{"formula": "delafossite ScCuO₂", "sg": "R-3m, rhombohedral", "case": "+1.2% [0001] uniaxial strain", "xc": "DFT (PBEsol)", "a [Å]": 3.193, "c-axis lattice parameter [Å]": 17.19, "ρ_calc [g/cm³]": 4.612, "nearest-neighbor distance averaged over all atoms [Å]": 1.901, "minimum first-shell coordination distance d_min of Sc [Å]": 2.114, "maximum first-shell bond length around scandium [Å]": 2.114, "lab value": "unstrained ScCuO2 (delafossite, R-3m): a = 3.22, c = 17.099 Å"}
{"formula": "CuO", "sg": "P42/mmc", "case": "+0.5% biaxial strain in the (001) plane", "xc": "DFT-LDA", "a [Å]": 2.874, "c-axis lattice parameter [Å]": 5.037, "ρ_calc [g/cm³]": 6.349, "nearest-neighbor distance averaged over all atoms [Å]": 1.911, "minimum first-shell coordination distance d_min of Cu [Å]": 1.911, "maximum first-shell bond length around copper [Å]": 1.911, "lab value": "unstrained CuO (C2/c): density = 6.45 g/cm³ (298 K)"}
{"formula": "orthorhombic LuMnGe₂", "sg": "Cmmm, orthorhombic", "xc": "DFT (PBE)", "a [Å]": 5.388, "unit cell dimension b [Å]": 18.35, "c-axis lattice parameter [Å]": 8.181}
{"formula": "Ni3Sn2Bi2", "sg": "Cm", "xc": "DFT (PBEsol)", "a [Å]": 12.44, "unit cell dimension b [Å]": 4.105, "c-axis lattice parameter [Å]": 5.375, "ρ_calc [g/cm³]": 10.41, "nearest-neighbor distance averaged over all atoms [Å]": 2.619, "β (conventional cell) [deg]": 105.0}